Simulation summary

Calculations on the Si vacancy at the 90° Shockley partial in Si (silicon) in Fd-3m, No. 227 (Burgers vector 1/6⟨112⟩, line along ⟨110⟩, glide plane (111), core structure: glide set, with the single-period reconstruction, one defect per 15.4 Å of line) with HSE06 on r²SCAN geometries (remark: the same calculation in r2SCAN missed its lab check) yield a segregation energy to the dislocation for charge state 0, sign chosen so that positive means attraction of 2.73 eV.
Calculations on interstitial Na at the C core of the basal 90° Shockley partial in SiC (silicon carbide) in P6_3mc, No. 186 (4H polytype, Burgers vector 1/3⟨1-100⟩, line along ⟨11-20⟩, glide plane (0001), core structure: glide set, with the double-period reconstruction, one defect per 12.3 Å of line) with HSE06 on r²SCAN geometries (remark: the same calculation in r2SCAN missed its lab check in Si) yield an E_b to the dislocation (E_b > 0 attractive), E_F − E_VBM = 0.49 eV of 2.01 eV and an E_b to the dislocation (E_b > 0 attractive), E_F − E_VBM = 2.91 eV of 4.23 eV.
Calculations on Si on Ga's site at the threading edge (a-type) dislocation in GaN (gallium nitride) in P6_3mc, No. 186 (Burgers vector 1/3⟨11-20⟩, line along [0001], glide plane (1-100), core structure: 5/7 ring, one defect per 10.4 Å of line) with r2SCAN (remark: this method missed its lab check in Si) yield an E_b to the dislocation (E_b > 0 attractive), E_F − E_VBM = 1.14 eV of 0.91 eV and an E_b to the dislocation (E_b > 0 attractive), E_F − E_VBM = 1.99 eV of 1.82 eV.
Calculations on C on As's site at the perfect screw dislocation in GaAs (gallium arsenide) in F-43m, No. 216 (Burgers vector 1/2⟨110⟩, line along ⟨110⟩, core structure: glide set, reconstructed with a double period, one defect per 16.0 Å of line) with HSE06 on r²SCAN geometries (remark: the same calculation in r2SCAN missed its lab check in Si) yield a segregation energy to the dislocation for charge state -1, sign chosen so that positive means attraction of 0.26 eV.